Calculations on Bi2Te (P-3m1) with r²SCAN+D4 yield a mean atomic volume of 35 Å^3/atom.
Calculations on Be2SiO4 (beryllium orthosilicate) (R-3) (temperature: 300, mass of: Si, mass: 128.0) with Boltzmann equation in r²SCAN, with Si's mass set to 128 yield a relative coherence contribution to the lattice thermal conductivity at 300 K (BTE, r2SCAN, one element's mass changed) of 0.97 %, a four-phonon contribution to the total scattering rate of heat-carrying phonons at 300 K with one element's mass modified (BTE, r2SCAN) of 1.9 %, a Λ_50 at 300 K (phonon BTE, r2SCAN, mass of one element changed) of 378.4 nm, an a-axis lattice thermal conductivity κ_lat at 300 K with mass substitution on one element (r2SCAN, phonon BTE) of 41.18 W/(m K), a κ_l,b (300 K, BTE, r2SCAN, mass substitution on one element) of 41.18 W/(m K) and a c-axis lattice thermal conductivity at 300 K from the Boltzmann transport equation in r2SCAN with the atomic mass of one element altered of 55.92 W/(m K).
Calculations on a (110)-oriented surface of Al4Nb2Y (I4/mmm) with r2SCAN yield an E_surf of 1.8 J/m2.
With anisotropic Eliashberg theory in r²SCAN, we obtain for AlB2 (aluminium diboride) (P6/mmm) an anisotropic Eliashberg Tc with the r2SCAN functional (incl. SOC correction, if any) of 4.1 K.